First-principles data

HSE predicts that CaCd2P2 (P-3m1, trigonal) has a HSE06 hole complexity factor of 1.4, a smallest principal hole effective mass (HSE06) of 0.50 m_0, a HSE06-calculated hole mass m_h along the highest-mass direction of 0.59 m_0, a smallest HSE06-calculated vertical energy distance from the hole band to the next band near the VB edge of 0.02 eV, an assured N_v*K* for holes (HSE06) of 1.4 and an assured m*_DOS,h (HSE06) of 0.68 m_0.
r²SCAN predicts that SrLaMnTaO6 (P2_1, monoclinic) has a maximum local magnetic moment of 4.15 μB, a magnetization of 0.00 T and an energy gain of the FM state over the most stable alternative spin configuration of -8 meV per magnetic atom.
DD-r2SCANH with spin-orbit coupling predicts that Ca2Hf3O8 (C2/m) has a bandgap difference (lowest direct − fundamental, DD-r2SCANH) of 0.14 eV.
HSE06+D3 gives CuZn2AlTe4 (I-42m, tetragonal) a theoretical energy gap of 2.41 eV.
HSE gives K2SnTe3 (Cmce, orthorhombic) a net magnetization of 0.00 Bohr magnetons per atom.
r²SCAN predicts that MnSi15(CN2)8N16 (P1, triclinic) has a theoretical density of 2.32 g/cm3, a formation energy ΔE_cp relative to the most competing phases of 118 meV per atom and an E_coh of 5.84 eV atom⁻¹.
r²SCAN predicts that the (001) surface of Ca3WO6 (P21/c) (remark: from the mean of two faces 1.0 eV apart; about 0.8 eV more on a face of like energy) has an E_vac − E_CBM (semilocal DFT) of 2.17 eV and an E_vac − E_VBM (semilocal DFT) of 5.81 eV.
r²SCAN predicts that La2TiN3 (C2/c) has a cell volume per atom of 16.1 Å3/atom.
r²SCAN gives Hg2Ge2AsP3 (C2) an E_form of 0.00 eV atom⁻¹.
r2SCAN+rVV10 gives SrTa2O6 (Pm-3, cubic) a theoretical density of 7.39 g/cm3, a formation energy ΔE_cp relative to the most competing phases of 73 meV per atom and an E_coh of 7.24 eV atom⁻¹.
r2SCAN+rVV10 predicts that La7Ru3 (Pnma, orthorhombic) has a theoretical density of 7.29 g/cm3, a formation energy ΔE_cp relative to the most competing phases of 5 meV per atom, an E_coh of 5.24 eV atom⁻¹ and an electronic density of states at the Fermi level N(E_F) of 0.83 per eV per atom.
r²SCAN gives the (100) surface of SrCoRuO5 (C2/c) a VBM depth below vacuum of 5.20 eV.
r²SCAN gives Mn11Sn8 (Pnma, orthorhombic) a maximum local magnetic moment of 3.99 μB, a magnetization of 1.31 T, an unsigned degree of spin polarisation at E_F of 41 % and an energy gain of the FM state over the most stable alternative spin configuration of 8 meV per magnetic atom.
r2SCAN+rVV10 predicts that PbCrO(BO3) (Pnma, orthorhombic) has a bulk elastic modulus of 92 GPa.
r²SCAN predicts that Pb4Hf3TeO13 (R3m, rhombohedral) has a theoretical density of 9.22 g/cm3, a formation energy ΔE_cp relative to the most competing phases of -11 meV per atom and an E_coh of 5.68 eV atom⁻¹.
r²SCAN predicts that CaCu (010) (Cmcm, orthorhombic) has a work function of 2.45 eV.